First-principles data

Crystal & Space group & Case & Theory & Remark & Result \\
\hline
reaction Cu(hfac)2* + H* → Cu(hfac)* + Hhfac* on Cu(111) & - & Hhfac: hexafluoroacetylacetone (enol), hfac: hexafluoroacetylacetonate & optB88-vdW//rev-vdW-DF2 & this method puts whole depositions too far uphill & reaction energy relative to isolated adsorbed species, without coadsorbate interactions 0.25 eV \\
TiSi$_2$ & Fddd & random substitution of titanium by hafnium, c = 24.8/100 per lattice site, or 74% relative to Ti sites only & LDA on PBEsol geometries & - & Fermi-level DOS per atom 0.34 states/(eV atom) \\
amorphous indium zinc oxide with an atomic In:Zn ratio of 2:1 & - & O vacancy with one H 2.7 Å away (charge 0; as H on metal; the missing O was bonded to 3 In; the metals nearest to the vacant site are In at 1.7 Å, Zn at 2.4 Å, In at 2.5 Å, Zn at 2.5 Å and Zn at 3.2 Å) & DFT-HSE06 & not checked against measurements; a learned potential made the glass; the structure isn't a minimum in HSE06; it may ionize in a larger cell & energy relative to the average of the two neighboring charge states (positive if this form is never stable) 1.16 eV \\
interstitial carbon close to the interface of SiO$_2$ with the (11$\bar{2}$0) face of 4H-SiC & - & 0.7 Å into the amorphous SiO2 from interface 2, bonded to 1 C + 1 O at charge +2, bonded to 1 O + 2 Si at charge -2, Fermi level at the VBM of 4H-SiC, against graphite & DFT-r2SCAN & one site in one model; a lower electronic state wasn't relaxed; includes a wider rearrangement of the stack; the defect moves or rebonds away from this site; its depth differs with its charge; not checked against measurements & E^f (q = -2) 8.13 eV \\
CoAl & Pm$\bar{3}$m & O atoms dispersed at random in the lattice interstices, 11.8 per 100 host sites, ferromagnetic initial configuration, static lattice, directionally averaged & r2SCAN + Kubo-Greenwood on PBEsol geometries & not checked against measurements; some moments ended antiparallel, which may not be the lowest order; the interstitials may not be on their most stable site; another site could change it twofold or more; not fully relaxed; this functional tends to overestimate metals' moments & residual resistivity ρ_↑ of the spin channel parallel to the initial magnetic moments 380 μΩ cm; spin-down residual resistivity (spin antiparallel to the initial moments) 800 μΩ cm \\
In-Ga-Zn oxide (amorphous, 2:1:2 metal atomic ratio) & - & O atom (bonded to 2 In, 1 Ga and 1 Zn; 3.19 Å from the defect) at an O vacancy holding one H (charge +1; as H on metal; the missing O was bonded to 1 In, 1 Ga and 1 Zn; nearest metals Ga at 1.9 Å, Zn at 2.2 Å, Zn at 2.7 Å, In at 3.0 Å and Ga at 3.7 Å) & LAK on r2SCAN geometries & such values missed their lab check; a learned potential made the glass & ¹⁷O C_Q -2.30 MHz \\
β-Si$_3$N$_4$(0001) termination carrying 6.0 NH$_2$ + 6.0 NH per nm² & - & Ru atom (in a molecule with no bond to the surface; bonded to 10 C) of intact adsorbed Ru(EtCp)2, adsorbed at a surface density of 0.67 × 10¹⁴ per cm² & r2SCAN ΔSCF on r2SCAN+rVV10 geometries & not checked against measurements; less sure for a transition metal in a compound & core-level Ru 3d5/2 binding-energy shift (relative to Ru bonded to 10 C in gaseous Ru(EtCp)2) -0.77 eV; initial-state part of the Ru 3d5/2 shift (relative to Ru bonded to 10 C in gaseous Ru(EtCp)2) -0.05 eV; final-state (screening) part of the Ru 3d5/2 shift (relative to Ru bonded to 10 C in gaseous Ru(EtCp)2) -0.72 eV \\
alpha-Al2O3 & R-3c & Ga on Al's site next to La on Al's site, charge -1, spin 1/2, about C1 symmetry, nucleus: La with 10 O at 2.13 to 3.04 Å, part of the defect, 3.31 Å from the atom with the most spin & DD-PBE0 on HSE06 geometries & this charge is never the stable one & spin density integrated over the atom's Voronoi cell 0.001 electrons \\
zircon-type HfSiO$_4$ & - & Si–vacancy defect pair (Si$_\text{Hf}$–Vac$_\text{Hf}$), charge 0, spin 1, about C1 symmetry, nucleus: O with 1 Si at 1.62 Å and 2 Hf at 2.12 to 2.34 Å, 5.22 Å from the atom with the most spin & DFT-HSE06 & - & p-orbital spin population in the atom's PAW sphere 0.025 electrons \\
α-quartz SiO2 & P3221 & C on O's site next to a vacancy of O, net spin 1 μB at charge -1 and 0 μB at charge -2 & DD-r2SCAN + one-dimensional multiphonon theory with HSE06 coupling & the repulsion is overstated; such values missed their lab check badly, and real capture can be far faster & direct multiphonon-emission cross section for conduction-band electron capture at 300 K, q = -1 3e-19 cm² \\
amorphous In-Zn oxide (In:Zn = 5:1) & - & O atom (bonded to 4 In; 1.97 Å from the defect) at an O vacancy holding one H (charge +1; as H on metal; the missing O was bonded to 3 In and 1 Zn; nearest metals In at 1.8 Å, In at 2.0 Å, Zn at 2.2 Å, In at 2.4 Å and In at 3.4 Å) & LAK on r2SCAN geometries & such values missed their lab check; a learned potential made the glass; includes a lasting rearrangement of the glass & ¹⁷O C_Q 2.40 MHz \\
aqueous species Zr(C$_9$H$_6$NO)(OH)(H$_2$O)$_4$²⁺ & - & distorted pentagonal bipyramidal, singlet, ligand bound by 1 phenolic O and 1 ring N; ligand, in any protonation state: 8-hydroxyquinolinate & ωB97M-V/SMD//B3LYP-D4 with no outer waters & - & IAO net charge q(Zr) 1.75 e; intrinsic atomic orbital charge on the 8-hydroxyquinolinate ligand -0.27 e; IAO fragment charge of the hydroxido ligand -0.32 e; average intrinsic atomic orbital (IAO) charge per coordinated water molecule 0.21 e; maximum hydrogen IAO charge 0.448 e \\
reaction AlH3(N(CH3)3)* → AlH2(N(CH3)3)* + H* on Al/Rh-terminated RhAl(110) precovered with 11.9 F per nm² & - & periodic surface cell of 1.01 square nanometres & rev-vdW-DF2 & this method missed its lab check on clean surfaces' barriers; the surface itself rearranges; the layer rearranges into a lower form than its reference; an adsorbed state may be short-lived; it may split as it lands; the layer has a lower arrangement that the search missed; the saddle has no imaginary mode on a rigid slab; counts from the reactant's rearranged layer; may include a further rebuilding of the surface; the saddle is mainly another motion than the bond's breaking & forward barrier E$_a$,fwd, referenced to the adsorbed reactant 0.19 eV \\
monoclinic HfO2 & P21/c & Ba on Hf's site next to S on O's site, charge +4, at a 3-fold site of O, C1 symmetry, local vibrational mode: the highest of 3, mainly a stretch of O-S & RPBE at r2SCAN's lattice & its lab check passed, but had no case like this & ω$_{harm}$ 906 cm^-1 \\
uncoated GaN(10$\bar{1}$0) substrate & - & ordered monolayer of the alcohol C10H5F17O (R-OH → RO* + H*, R = 1H,1H,2H,2H-perfluorodecyl, H* on a surface anion), 1-molecule cell, 2.03 molecules/nm² & optB88-vdW on rev-vdW-DF2 geometries & this kind of calculation missed its lab check; such changes were mostly too negative & work function change upon coating (vacuum level shift, no band bending) 0.03 eV \\
the reaction SiI3OCH3* → CH3O* + SiI3* on Si-terminated HfSi(210) (axes b < c < a) & - & - & r2SCAN+rVV10//rev-vdW-DF2 & not checked against measurements; an adsorbate has partly split & reaction energy relative to isolated adsorbed species, without coadsorbate interactions -0.55 eV \\
amorphous indium gallium oxide with an atomic In:Ga ratio of 3:1 & - & In atom (bonded to 5 O; 3.79 Å from the defect) at interstitial H (charge +1; as a hydroxyl; nearest metals Ga at 2.4 Å, In at 2.6 Å, In at 2.7 Å, In at 2.9 Å and In at 3.1 Å) & LAK on r2SCAN geometries & such values missed their lab check, which had only other elements; a learned potential made the glass & ¹¹⁵In C_Q -121 MHz \\
gas-phase dissociative electron attachment e⁻ + Hf(NiPr2)(OMe)3 → Hf(NiPr2)(OMe)2 + OCH3⁻ & - & - & ωB97M-V//ωB97X-D3(BJ) & not checked against measurements & thermochemical threshold E$_{th}$(0 K) 3.69 eV \\
a-GeO$_2$ & - & one N2 molecule, at one cell's bottleneck, in a ring of 7 Ge and 7 O atoms, centred 2.2 Å from the nearest atom of the undisturbed glass, closest contact N to O 2.55 Å & PBE0-D3(BJ) on r2SCAN+rVV10 geometries & not checked against measurements; a learned potential made the glass & energy barrier for permeation from the gas phase to the highest saddle point on the most favourable path through the glass 0.72 eV; E$_{TS}$ − E$_{min}$ for diffusion (TS: highest point of the easiest path through the glass, min: lowest-energy site) 0.93 eV \\
the gas-phase dissociative ionization e⁻ + TeCl(NHtBu) → Te(NHtBu) + Cl⁺ + 2 e⁻ & - & - & PBE0-D3(BJ)//ωB97X-D3(BJ) & not checked against measurements & thermochemical threshold E$_{th}$(0 K) 15.76 eV \\
amorphous gallium zinc oxide with an atomic Ga:Zn ratio of 1:5 & - & Zn atom (neighbours O at 1.93, 1.99 and 2.13 Å; H at 1.61 Å; nearest metal Ga at 2.69 Å; 1.61 Å from the defect) at an O vacancy holding one H (charge -1; as H on metal; the missing O was bonded to 1 Ga and 3 Zn; nearest metals Ga at 1.6 Å, Zn at 1.8 Å, Zn at 2.1 Å, Zn at 2.7 Å and Ga at 3.2 Å) & DFT-r2SCAN & not checked against measurements; a learned potential made the glass; metals trap two of the electrons, and in HSE06 such forms are almost never as stable as charge +1; without the cell's charged background, about 0.2 eV higher per unit of positive charge; with the core hole its sign may differ & Zn 1s XPS binding energy shift (initial-state approximation) referenced to the mean of all Zn sites in the defect-free film 0.68 eV; defect-induced initial-state shift in the Zn 1s binding energy of the same atom 0.32 eV \\
reaction AlH3(N(CH3)3)* → AlH3* + N(CH3)3* on Al-terminated RuAl(100) precovered with 1.9 dmbd per nm² & - & 1.61 nm² cell, dmbd: 2,3-dimethylbutadiene & RPBE//rev-vdW-DF2 & only an estimate, as no saddle converged & forward barrier E$_a$,fwd, referenced to the adsorbed reactant 0.57 eV; transition-state energy referenced to the vapor-phase reactant -0.41 eV \\
monoclinic ZrO$_2$ & - & N–Si defect pair (N$_\text{O}$–Si$_\text{Zr}$), charge 0, spin 1/2, on the O site with 4 Zr at a mean 2.21 Å, about C1 symmetry, nucleus: Zr with 6 O at 2.03 to 2.26 Å and 1 N at 2.46 Å, 2.46 Å from the atom with the most spin & DD-PBE0 on HSE06 geometries & this charge is never the stable one; the isotropic part is numerically unsure by about 3 MHz; the isotropic part lacks core polarization & a$_{iso}$(⁹¹Zr) -3.65 MHz \\
cubic BN & - & substitutional Mg impurity at the B site (Mg$_\text{B}$), charge 0, spin 1/2, about C3v symmetry, nucleus: N with 3 B at 1.50 to 1.51 Å and 1 Mg at 1.82 Å, 3.02 Å from the atom with the most spin, mean of 3 alike & DD-PBE0 on HSE06 geometries & - & ¹⁴N Fermi contact hyperfine constant 0.82 MHz; nitrogen-14 anisotropic hyperfine parameter (A∥ − a)/2 2.01 MHz; ¹⁴N nuclear quadrupole coupling constant -3.17 MHz; spin density integrated over the atom's Voronoi cell 0.031 electrons \\
zinc blende GaP & F$\bar{4}$3m & substitutional Ir impurity at the Ga site (Ir$_\text{Ga}$), μ$_{tot}$(q = +2) = 0 μB, μ$_{tot}$(q = +1) = 1 μB & HISS + one-dimensional multiphonon theory with HSE06 coupling & such values missed their lab check badly, and real capture can be far faster & direct nonradiative multiphonon hole capture cross section at T = 300 K, initial charge state +1 1.1e-15 cm² \\
CH$_3$OH/Ru(0001) precovered with p-cymene at a density of 0.6 nm⁻² & - & 1.59 nm² cell, cymene: p-cymene & rev-vdW-DF2 & this method missed its lab check on clean surfaces & adsorption energy, with more negative values meaning stronger binding -0.68 eV \\
reaction MoO2(acac)2* + H* → MoO2(acac)* + Hacac* on Mo(110) precovered with 4.6 H per nm² & - & 1.75 nm² cell, Hacac: acetylacetone (enol), acac: acetylacetonate & r2SCAN+rVV10//rev-vdW-DF2 & the same calculation in rev-vdW-DF2 missed its lab check on clean surfaces' barriers; an adsorbed state may be short-lived; the barrier may be too high, as the path starts above the reactants' lowest state; the barrier may be too low, as DFT didn't follow the whole path; a lower path may have been missed; only an estimate, as no saddle converged & activation energy relative to the separately adsorbed reactants 2.27 eV \\
Si interstitial near the SiO$_2$/Si$_3$N$_4$ interface & - & located 2.3 Å inside the amorphous Si$_3$N$_4$ layer from interface 1, coordinated by 2 N at charge +2 and by 1 N + 3 Si at charge -2 & DFT-HSE06 & one site in one model & net magnetic moment (spin only) in charge state -1 1 Bohr magnetons; shortest interatomic distance from the Si atom to a bonded neighbour, N, charge state -1 1.673 angstrom; atomic charge of Si in the intrinsic atomic orbital basis, charge state -1 0.23 e; maximum on-site spin moment from Hirshfeld partitioning, on Si, charge state -1 0.41 Bohr magnetons \\
clean rutile-TiO$_2$(110) slab & - & surface Ti atom (bonded to 5 O, and to F of the adsorbate; 1.2 Å below the adsorbate-free surface's top heavy atom; one of 2 alike) beside reacted MoF6 (split into F4MoO (with O from the slab, on O and Ti) and 2 × F (on Ti)), adsorbed at a surface density of 0.87 × 10¹⁴ per cm² & PBEsol ΔSCF on r2SCAN+rVV10 geometries & its lab check passed, but had no case like this; other products may be lower; less sure for a transition metal in a compound & binding energy offset of the titanium 2p3/2 photoemission peak from the substrate's own peak -0.05 eV \\
N on O's site with added H near the interface of amorphous HfO2 on amorphous In3GaZn2O8 & - & 0.5 Å into the amorphous In3GaZn2O8 from interface 1 & TASK & one site in one model; the glass itself may hold the carrier; the passivant doesn't stay bonded at the defect; includes a wider rearrangement of the stack; the same calculation in HSE06 missed its lab check & Fermi level above the amorphous In$_3$GaZn$_2$O$_8$ VBM at which charge states +6 and 0 have equal formation energy 0.42 eV \\
hydroxylated hexagonal (wurtzite) ZnO(10$\bar{1}$0) with terminal OH at 3.0, bridging OH at 3.0 and H$_2$O at 3.0 per nm² & - & B atom (in BCl2; bonded to 2 Cl, and to 2 O of the surface) of the adsorbed product of the step O-H* + BCl3 → O-BCl2* + HCl, adsorbed at a surface density of 0.75 × 10¹⁴ per cm² & PBEsol ΔSCF on r2SCAN+rVV10 geometries & not checked against measurements; the product may have lower forms & ΔE$_B$(B 1s) relative to B bound to 3 Cl in BCl$_3$(g) -2.41 eV \\
reaction Co(Me-amd)* + H* → Co* + HMe-amd* on Co/Si-terminated CoSi2(110) & - & HMe-amd: N,N'-dimethylacetamidine, Me-amd: N,N'-dimethylacetamidinate & r2SCAN+rVV10//rev-vdW-DF2 & this method puts whole depositions too far uphill & reaction energy relative to isolated adsorbed species, without coadsorbate interactions -0.13 eV \\